Calculated properties

HSE06+D3 gives HfPt₂S₂Se₄ in P3m1, #156 (biaxially strained by -0.8% in the (0001) plane) a unit-cell edge length a of 3.631 angstrom, a c of 17.14 angstrom, a ρ of 8.046 g/cc, an average nearest-neighbour interatomic distance of 2.491 angstrom, a shortest Pt–neighbor distance in the first coordination shell of 2.407 angstrom and a distance from platinum to the furthest atom in its first coordination sphere of 2.483 angstrom.